With vdW-DF-C09, we obtain for Sb2B3P4As [R3m] a near-Fermi-level density of states (DOS, window half-width ≈ 0.2 eV) of 0.278 states/eV per atom. Calculations on YAg5As [P4/mmm] with PBEsol yield a near-Fermi-level density of states (DOS, window half-width ≈ 0.2 eV) of 0.434 states/eV per atom. Calculations on Mg3Rh2Cu [Cmmm] with r²SCAN yield a near-Fermi-level density of states (DOS, window half-width ≈ 0.2 eV) of 0.213 states/eV per atom. Calculations on NbCu4 [I4/m] with LDA (VWN) yield a near-Fermi-level density of states (DOS, window half-width ≈ 0.2 eV) of 0.659 states/eV per atom.